First-principles data

SrAu4Ga8Si (space group P4mm) by r2SCAN → hyperbolic bandwidth 0.00 eV, avg. Im ε_inter for λ from 800 to 2500 nm 44
Cs2Cu3IrF12 (space group R-3m) by r2SCAN+U → minimum copper–fluorine bond distance d_min 1.90 Å, minimum iridium–fluorine bond distance d_min 1.95 Å, minimum cesium–fluorine bond distance d_min 3.10 Å